Simulation summary

rev-vdW-DF2 gives *CHCHCHCHCHO + *O → *CHCHCCHCHO + *OH on Ru(0001) (remark: this method missed its lab check) an activation energy relative to the separately adsorbed reactants of 1.46 eV.

rev-vdW-DF2 predicts that the reaction CH3OH* + F* → CH3O* + HF* on Mo(110) (remark: this method missed its lab check; a lower minimum lies just before the saddle) has an activation energy relative to the separately adsorbed reactants of 0.43 eV.

r2SCAN+rVV10//rev-vdW-DF2 gives the reaction Ir(acac)(CO)2* + H* → Ir(CO)2* + Hacac* on Si-terminated IrSi(011) (axes b < a < c) (Hacac: acetylacetone (enol), acac: acetylacetonate) (remark: the same calculation in rev-vdW-DF2 missed its lab check; only an estimate, as no saddle converged) an activation energy relative to the separately adsorbed reactants of 1.52 eV.

RPBE//rev-vdW-DF2 gives *Ir(CH2CHCH2)3 + *O → *Ir(CH2CHCH2)2(CH2CHCH) + *OH on Ir(111) an activation energy relative to the separately adsorbed reactants of 1.02 eV.